| Compound | Symmetry | Case | Theory | Remark | Surface energy σ [J m-2] |
|---|---|---|---|---|---|
| ferroelectric LiTaO3 | R3c | (11-20) surface, 5.1 Å film | DFT (PBE) | doubtful: it includes the strain energy of another functional's geometry | 0.98 |